Task: estimate the r2SCAN+rVV10 result for Rb3AcBi2S6 in C2/m.
Answer: effective mass mn* for electrons 4° away from the a axis 0.61 mₑ, electron mass parallel to the b-axis 0.70 mₑ and electron effective mass at 4° from c* 4.6 mₑ

Q: What does r²SCAN give for HfIrZn2 in Pmmn?
A: The bulk modulus B0 is 156 GPa.

Task: estimate the r²SCAN result for Hf3Pd4As4 in Pm.
Answer: atomic volume 17.9 Å3/atom

Task: estimate the r²SCAN result for Mg2Ir3PdSn4 in P-4m2.
Answer: principal component of the electric field gradient at the magnesium site 1.75 ×10²¹ V/m², ηQ(Mg) 0.04, Mg quadrupolar coupling magnitude 8.40 MHz, highest zero-field quadrupole resonance frequency of the Mg nuclei 2.52 MHz, principal component of the electric field gradient at the palladium site 9.68 ×10²¹ V/m² and ηQ(Pd) 0.00